First-principles data

HSE06 (relaxed in HSE06) predicts that interstitial H in amorphous Ga-Sn oxide (Ga:Sn = 1:1) (mean over sites) (remark: a learned potential made the glass; probably too shallow; leaves out levels buried in the valence band, so may be too shallow) has a filled Kohn-Sham level of H relative to the conduction band minimum (charge -1) of -2.05 eV.

hybrid DFT (HSE06) gives interstitial hydrogen in amorphous tin zinc oxide (Sn:Zn = 2:1) (4-site average, local environment 1 Sn + 1 Zn) (remark: a learned potential made the glass; probably too shallow; leaves out levels buried in the valence band) a filled Kohn-Sham level of H relative to the conduction band minimum (charge -1) of -1.78 eV.